Computed values

- Ca2Zn2CuAl (Cmcm): PBEsol (remark: doubtful) energy of mixing from Ca2Zn3Al and Ca2Cu3Al in the P63/mmc structure 1.771 meV/atom
- Ca4Zn3Cu3Al2 (Pm): r2SCAN (remark: doubtful) energy of mixing from Ca2Zn3Al and Ca2Cu3Al in the P63/mmc structure -0.596 meV/atom